DFT results

RuAl (Pm-3m), He at an interstitial site, lowest-energy site, He coordinated by 2 Ru and 4 Al
functional: r²SCAN
minimum He-Ru distance: 1.82 Å
minimum He-Al distance: 2.26 Å
distance between the He atom and the closest Ru site of the perfect lattice: 1.49 Å